Calculated properties

crystal  symmetry  system  theory  remark  result
amorphous ternary oxide containing indium and gallium in a mole ratio of 1 to 1  -  In atom (neighbours O at 2.09, 2.10, 2.11, 2.13, 2.23 and 2.31 Å; nearest metal Ga at 2.99 Å; 2.71 Å from the defect) at interstitial H (charge 0; as H on metal; nearest metals Ga at 1.9 Å, Ga at 2.5 Å, In at 2.7 Å, Ga at 2.7 Å and In at 2.7 Å)  HSE06 on r2SCAN geometries  a learned potential made the glass; this method's Ga and In couplings were 30 to 70% too small in two measured radicals; the isotropic part lacks core polarization; this form is never the stable one in HSE06  isotropic ¹¹⁵In hyperfine coupling -58.2 MHz; principal ¹¹⁵In hyperfine value (smallest in size) -56.5 MHz; principal ¹¹⁵In hyperfine value (middle in size) -57.2 MHz; principal ¹¹⁵In hyperfine value (largest in size) -61.0 MHz
wurtzite GaN with 8.33% Be and 8.33% Ti on the cation sublattice  -  zero pressure, one Ga40Be4Ti4N48 SQS  r2SCAN meta-GGA  not checked against measurements  longitudinal sound speed along c at open circuit 8.04 km/s
α-cristobalite SiO2(101) with single silanols (one OH per surface Si) at 4.9 per nm²  -  reaction O-InMe2* + H2O → O-InMe(OH)* + CH4 (co-reactant's ligand exchange; following O-H* + InMe3 → O-InMe2* + CH4; the grafted In is bonded to one O and one OH of the surface), A = 1.63 nm² per surface cell  transition-state theory on HSE06-D3(BJ)//r2SCAN+rVV10  r2SCAN+rVV10 missed its lab check on barriers  log10 of the rate of crossing the barrier in s⁻¹ (from the gas at 1 Torr, per free site, 100 °C) -4.0; log10 of the rate of crossing the barrier in s⁻¹ (from the gas at 1 Torr, per free site, 200 °C) -2.7; log10 of the rate of crossing the barrier in s⁻¹ (from the gas at 1 Torr, per free site, 300 °C) -1.9; log10 of the rate of crossing the barrier in s⁻¹ (from the gas at 1 Torr, per free site, 400 °C) -1.3; log10 of the rate constant of crossing the barrier in s⁻¹ (from the adsorbed state, 100 °C) -2.2; log10 of the rate constant of crossing the barrier in s⁻¹ (from the adsorbed state, 200 °C) 1.1
HfZrO4 (hafnium zirconate)  P-1  Ga_Hf, alloy with ordered site occupancies  r2SCAN meta-GGA  this charge state isn't settled  distance from the Ga atom to its nearest neighbour, O (charge +1) 1.93 Å; displacement of the Ga atom from the lattice site (charge +1) 0.16 Å; distance from the Ga atom to its nearest neighbour, O (charge -3) 2.06 Å; displacement of the Ga atom from the lattice site (charge -3) 0.16 Å
gas-phase ion-pair formation e⁻ + SnEtCl2 → SnEtCl⁺ + Cl⁻ + e⁻  -  -  B2GP-PLYP-D3(BJ)//ωB97X-D3(BJ)  not checked against measurements  thermochemical threshold energy at 0 K 7.13 eV
amorphous HfO2 with 6.7 OH/nm²  -  reaction C5H7O2* + H* → Hacac at a full inhibitor layer of acetylacetone (enol) (bound by Hacac + OH* → C5H7O2* + H2O; 3.3 per nm²), A = 1.19 nm² per cell  transition-state theory on optB88-vdW//r2SCAN+rVV10  r2SCAN+rVV10 missed its lab check on layers' densities and losses; one patch of a glass that a learned potential made; the loss may only thin the layer  log10 of the net rate per site in s⁻¹, ignoring competing reactions (150 °C) -10.2; log10 of the net rate per site in s⁻¹, ignoring competing reactions (250 °C) -4.5; log10 of the net rate per site in s⁻¹, ignoring competing reactions (350 °C) -0.7; log10 of the net rate per site in s⁻¹, ignoring competing reactions (450 °C) 2.0
0.25 ML O(hcp)/Ru(0001)-(2×2)  -  C atom (bonded to 3 H and C; 2.1 Å above the adsorbate-free surface's top heavy atom) of intact adsorbed acetylacetone (enol), surface concentration Γ = 0.99 nm⁻²  RPBE ΔSCF on r2SCAN+rVV10 geometries  its lab check passed, but had no case like this  core-level C 1s binding energy (from the Fermi level, calibrated to one measured line) 284.64 eV
a-InGaZnO4 cooled at a rate of 3 × 10¹² K/s  -  O atom (of a hydroxyl; neighbours Zn at 1.97 Å (which has 4 O), Zn at 2.05 Å (4 O), In at 2.23 Å (6 O); H at 0.988 Å; 0.99 Å from the defect) at interstitial H (charge +1; as a hydroxyl; nearest metals In at 2.3 Å, Zn at 2.4 Å, Zn at 2.4 Å, Ga at 2.7 Å and In at 2.8 Å)  LAK on r2SCAN geometries  such values missed their lab check; a learned potential made the glass; includes a lasting rearrangement of the glass  quadrupole coupling C_Q of ¹⁷O -4.89 MHz; field-gradient asymmetry η 0.17
β-trisilicon tetranitride  P63/m  Hf_Si  G0W0@r2SCAN + r2SCAN relaxation energies  spin-orbit coupling matters here, and is left out; less sure for a partly filled d or f shell; the host's gap may be too narrow; not converged with the cell's size; not checked against measurements  transition level above valence band (0/-1) 5.21 eV; transition level above valence band (-1/-2) 5.40 eV
gaseous CoCp(CO)(NCMe)  -  NCMe: acetonitrile  r2SCAN-D4//PBE0-D3(BJ)  a ground state's spin is unsure  energy of the triplet relative to the singlet 46.5 kJ/mol
bare Ta(110)  -  surface Ta atom (bonded to 10 Ta, and to Al of the adsorbate; level with the adsorbate-free surface's top heavy atom; one of 2 alike) beside reacted AlCl3 (split into Al (on Ta) and 3 × Cl (on Ta)), coverage 0.81 per nm²  RPBE ΔSCF on r2SCAN+rVV10 geometries  its lab check passed, but had no case like this; other products may be lower  core-level Ta 4f7/2 binding energy (from the Fermi level, calibrated to one measured line) 21.67 eV; core-level Ta 4f7/2 binding-energy shift (relative to the substrate's own line) 0.10 eV
hydrogenated amorphous silicon carbide (a-SiC:H, 42 at.% H, Si40C44H60 cell)  -  one Xe atom, bottleneck of one cell, d(center–nearest atom) = 1.45 Å in the unperturbed host, guest–host d_min = 2.53 Å for Xe···H  PBE0-D3(BJ) on r2SCAN+rVV10 geometries  not checked against measurements; the glass is a bond-switching model  barrier to permeation (highest point of the easiest path through the glass, relative to the free gas) 1.87 eV; barrier to diffusion (highest point of the easiest path through the glass, relative to the lowest site) 1.91 eV
antipolar orthorhombic (Pbca) ZrO2 with La on 6.25% of the cation sites and Ta on 6.25% of the cation sites  -  stress-free, one quasi-random Zr28La2Ta2O64 cell  r2SCAN+rVV10  not checked against measurements  shortest edge of the pseudocubic cell 5.068 Å; middle edge of the pseudocubic cell 5.115 Å; longest edge of the pseudocubic cell 5.275 Å
Al in place of Hf at the 180° domain wall on (010) in polar orthorhombic (Pca21) HfO2  -  with the tetragonal pattern kept and the polar layers in register, charge -1, defect at (0, 0, 0) of the non-polar parent's cell, one defect per 53 Å² of wall, wall moving with oxygen staying in its cation tetrahedron  r2SCAN on r2SCAN+rVV10 geometries  not checked against measurements  barrier for the same area of wall without the defect 0.282 eV
polar orthorhombic (Pca21) ZrO2 with C on 6.25% of the cation sites  -  stress-free, one quasi-random Zr30C2O64 cell, single domain, axis 1 the long one and 3 along the polarization as counted from fluorite  HSE06 hybrid DFT  not checked against measurements  elastic constant C11 310 GPa; elastic constant C22 359 GPa; elastic constant C33 371 GPa; elastic constant C23 121 GPa; elastic constant C13 97 GPa; elastic constant C12 113 GPa
the gas-phase dissociation La(OH)2⁻ → La(OH) + OH⁻  -  -  ωB97M-V//ωB97X-D3(BJ)  not checked against measurements  dissociation energy at 0 K 4.00 eV
gaseous SiHCl2  -  name: dichlorosilyl radical  r2SCAN-D4//ωB97X-D3(BJ)  not checked against measurements  vertical ionization energy 8.99 eV; vertical electron affinity 1.25 eV; anion vertical detachment energy 2.82 eV
surface-bound Ta(CH3)2Cl2 on aluminum-terminated Al3Ta(110)  -  -  rev-vdW-DF2  -  net Bader charge on the adsorbate -1.87 e; work function change on adsorption (one adsorbate per 1.4 nm²) -0.08 eV; highest harmonic wavenumber of the adsorbate 2982 cm-1
wurtzite AlN  P63mc  Ce on Al's site, charge +1, no free-carrier scattering, 1e20 defects/cm³  HSE06 (partly with r2SCAN force constants) + T-matrix and Boltzmann transport  the same calculation in r2SCAN missed its lab check on dopants that give free carriers; the defect's scattering is probably a little low  mean phonon-defect scattering rate from the force-constant change alone (2 THz) 1.9 ns⁻¹; mean phonon-defect scattering rate from the force-constant change alone (3 THz) 14 ns⁻¹; mean phonon-defect scattering rate from the force-constant change alone (4 THz) 110 ns⁻¹; mean phonon-defect scattering rate from the force-constant change alone (6 THz) 180 ns⁻¹; mean phonon-defect scattering rate from the force-constant change alone (8 THz) 100 ns⁻¹; mean phonon-defect scattering rate from the force-constant change alone (12 THz) 45 ns⁻¹
SnCuLa  P63/mmc  r²SCAN geometry  r2SCAN meta-GGA  -  ballistic conductance per area (across the (0001) plane) 0.0656 ×10¹⁵ S/m²; ballistic conductance per area (across the (10-10) plane) 0.131 ×10¹⁵ S/m²; ballistic conductance per area (across the (11-20) plane) 0.134 ×10¹⁵ S/m²; ballistic conductance per area (across the (10-11) plane) 0.125 ×10¹⁵ S/m²
TiSi2 (titanium disilicide)  Cmcm  stoichiometric composition  r2SCAN + transition-state theory with r2SCAN vibrations  this method missed its lab check on diffusion in compounds; leaves out a mechanism that could be faster; a lower path may exist  Arrhenius activation energy at 300 °C of the net-transport (not tracer) diffusivity of Si (along b) 2.68 eV; log10 of the net-transport (not tracer) diffusivity of Si in cm²/s at 100 °C (along b) -36.6; log10 of the net-transport (not tracer) diffusivity of Si in cm²/s at 300 °C (along b) -24.0; log10 of the net-transport (not tracer) diffusivity of Si in cm²/s at 400 °C (along b) -20.5; prefactor of the net-transport (not tracer) diffusivity of Si (along b) 0.3 cm²/s; activation volume of the net-transport (not tracer) diffusivity of Si (along b) 0.96 atomic volumes
O vacancy near the SiO2/Si0.5Ge0.5(001) interface, Si0.5Ge0.5 coherently strained to Si  -  distance to interface 2 = 0.7 Å, in a-SiO2, Si coordination number 2  TASK  one site in one model; includes a wider rearrangement of the stack; the carrier is trapped on other atoms nearby; the same calculation in HSE06 missed its lab check  effective correlation energy U (charge 0) 5.01 eV
Si_Al at the (112)[1-10] symmetric tilt grain boundary in θ-CuAl2  -  0.83 nm² per solute atom  r2SCAN meta-GGA  not checked against measurements; the fracture surfaces are metastable  Rice-Wang change in the work of separation per solute atom (negative if embrittling) (solute at its most stable site on either fracture surface) -0.75 eV; change in the work of separation per area (solute at its most stable site on either fracture surface) -0.15 J/m²; free-surface segregation energy from a substitutional site in bulk CuAl2 (negative if bound) (solute at its most stable site on either fracture surface) -0.82 eV
gas-phase reaction SiCl3(CH2CH2CH3) + cyclo[NHSiH2NHSiH2] → SiCl2(CH2CH2CH3)(cyclo[NSiH2NHSiH2]) + HCl  -  second reactant: a molecular model of a silazane ring of two Si; surface modeled: silicon nitride  ωB97M-V//ωB97X-D3(BJ)  not checked against measurements; a structure keeps a stray imaginary mode  reaction enthalpy at 298 K -1.6 kJ/mol; Gibbs energy of reaction at 100 °C and 1 bar 7.6 kJ/mol; Gibbs energy of reaction at 200 °C and 1 bar 10.9 kJ/mol; Gibbs energy of reaction at 300 °C and 1 bar 14.2 kJ/mol; Gibbs energy of reaction at 400 °C and 1 bar 17.6 kJ/mol
neutral F atom interacting with a neutral Cu atom in vacuum  -  lowest-energy state found, zero impact parameter, as a function of c.m. collision energy  scalar-relativistic LDA  not checked against measurements  distance of closest approach (at 1 eV) 1.264 Å; distance of closest approach (at 3 eV) 1.225 Å; distance of closest approach (at 10 eV) 1.130 Å; distance of closest approach (at 30 eV) 0.986 Å; distance of closest approach (at 100 eV) 0.777 Å; distance of closest approach (at 300 eV) 0.578 Å
gas-phase dissociative electron attachment e⁻ + SiH3(SMe) → SiH3⁻ + SMe  -  -  B2GP-PLYP-D3(BJ)//ωB97X-D3(BJ)  not checked against measurements  thermochemical threshold energy at 0 K 2.28 eV
wurtzite cadmium(II) selenide  P63mc  C_Se  DD-RSH-CAM  -  distance from the C atom to its nearest neighbour, Cd (charge -1) 2.20 Å; displacement of the C atom from the lattice site (charge -1) 0.05 Å; distance from the C atom to its nearest neighbour, Cd (charge -2) 2.15 Å; displacement of the C atom from the lattice site (charge -2) 0.01 Å
gas-phase reaction Si(CH3)3(OCH3) + SiH(OSiH3)3 → SiH(CH3)3 + Si(OCH3)(OSiH3)3  -  second reactant: a molecular model of a hydride; surface modeled: silica  ωB97M-V//ωB97X-D3(BJ)  not checked against measurements  activation enthalpy at 298 K (from separated reactants, singlet path) 102.6 kJ/mol
elementary step Al(N(CH3)2)3* + ScI3* → Al(N(CH3)2)3I* + ScI2* on Al3Sc(111) with mixed Al/Sc termination  -  -  RPBE//rev-vdW-DF2  this method puts whole depositions too far uphill  reaction energy (each species adsorbed separately) 1.22 eV
the reaction COH* → CO* + H* on Si-terminated NiSi2(111)  -  -  RPBE//rev-vdW-DF2  not checked against measurements  reaction energy (each species adsorbed separately) -0.81 eV
TaCl4(NC4H8) → TaCl4 + NC4H8 (gas phase)  -  ligand: pyrrolidino  PBE0-D3(BJ)//ωB97X-D3(BJ)  not checked against measurements  bond dissociation energy at 0 K 3.25 eV
monoclinic ZrO2  P21/c  Hg on Zr's site, net spin 0 μB at charge 0 and 1 μB at charge -1, in a metastable form at charge -1  DD-r2SCAN  one charge is never the lowest (negative U); one vibration describes it poorly; such values missed their lab check  Huang Rhys factor (charge 0, from the geometry of charge -1) 90; effective phonon energy (charge 0, along the 0/-1 configuration coordinate) 17 meV; Huang Rhys factor (charge -1, from the geometry of charge 0) 69; effective phonon energy (charge -1, along the 0/-1 configuration coordinate) 16 meV